| Formula | Symmetry | Case | Method | E_strain [meV per atom] | σ (uniaxial, tension positive) [GPa] |
|---|---|---|---|---|---|
| PdNiGe2 | Pmn2_1 | ε = +1% along [100], all other strain components zero | PET-MAD-S 1.6 (machine-learned potential) | 0.704 | 1.511 |